Calculated properties

[r2SCAN+rVV10] substrate-free HfO2 film 6 cation layers thick, cut parallel to the (-111) plane of the monoclinic P21/c crystal, bare, doped with 1 Ce for Hf per 44 Å² cell, dopants in the outermost cation layer (remark: this method missed its lab check): segregation energy from the film's middle (negative if favorable) = -1.211 eV per Ce